Compound; Case; Theory; Remark; 0/-1 transition energy above the valence-band top of single-layer MoS2 [eV]
interstitial O near the interface of amorphous HfO2 on monolayer MoS2; 0.2 Å into the monolayer MoS2 from interface 2, bonded to 1 Hf + 1 S at charge 0, bonded to 1 H + 2 Hf at charge -2; r²SCAN+rVV10; "one site in one model; one charge is only metastable; the same calculation in HSE06 missed its lab check"; 1.82